Q: What does r2SCAN meta-GGA give for KMnNpO6 (space group No. 149)?
A: The m_h (∥ ab) is 5.1 m_0.

Task: estimate the r²SCAN+rVV10 shifted to the HSE06 gap result for CaGe3Se4 (space group No. 6).
Answer: n at 589 nm along the indicatrix axis 15° from the crystallographic c axis 4.32, RI at 589 nm (vibration direction 14° from a) 4.68 and refractive index for 589 nm light polarised parallel to the b-axis 5.09

Task: estimate the r2SCAN meta-GGA result for tin(II) chloride phosphate (space group No. 40).
Answer: VB1–VB2 splitting 0.20 eV

Task: estimate the r²SCAN shifted to the HSE06 gap result for BaB4S7 (space group No. 31).
Answer: lowest photon energy with direct absorption coefficient α_dir ≥ 1 μm⁻¹ 4.12 eV, theoretical blueshift of the absorption onset from the bandgap 0.34 eV, lowest photon energy with direct absorption coefficient α_dir ≥ 10 μm⁻¹ 4.33 eV, α at 589 nm (direct transitions only) 0.00 per μm and ideal PCE at 0.5 μm absorber thickness (direct transitions only) 0.0 %

Task: estimate the r²SCAN+rVV10 result for KCeCuCl6 (space group No. 15).
Answer: mean net atomic charge of K from Bader analysis 0.87 e, mean net atomic charge of Ce from Bader analysis 2.16 e, mean net atomic charge of Cu from Bader analysis 0.96 e and mean net atomic charge of Cl from Bader analysis -0.67 e

Q: What does r2SCAN meta-GGA give for PdAuF6 (space group No. 14)?
A: The bulk modulus K is 31 GPa.

Q: What does r2SCAN meta-GGA give for ScCo2Al (space group No. 225)?
A: The E_f is -0.42 eV/atom.

Task: estimate the r²SCAN+rVV10 result for CsLaZn2Cl8 (space group No. 148).
Answer: mean Cs Bader volume 37.4 Å³, mean La Bader volume 20.9 Å³, mean Zn Bader volume 12.6 Å³ and mean Cl Bader volume 31.8 Å³